DFT results

Task: estimate the HSE06//r2SCAN+rVV10 result for a single Bi atom adsorbed on monolayer WSe₂ (remark: the same calculation in r2SCAN+rVV10 missed its lab check on barriers).
Answer: E_d (hopping, easiest direction) 0.005 eV

Task: estimate the DFT-PBEsol result for a single N adatom on the Ir(110) surface (remark: the same calculation in r2SCAN+rVV10 missed its lab check on barriers).
Answer: E_d (hopping, easiest direction) 1.198 eV and adatom migration barrier for hopping in the second most favorable direction 1.215 eV

Q: What does DFT-PBEsol give for a single Pb adatom on the W(100) surface (remark: the same calculation in r2SCAN+rVV10 missed its lab check on barriers)?
A: The E_d (hopping, easiest direction) is 0.865 eV, the adatom migration barrier for hopping in the second most favorable direction is 1.189 eV and the E_a for exchange with a surface atom is 1.614 eV.

Q: What does DFT-PBEsol give for Pt/ML-MoS₂ (single adatom) at 3% biaxial tension (remark: the same calculation in r2SCAN+rVV10 missed its lab check on barriers)?
A: The E_d (hopping, easiest direction) is 0.694 eV.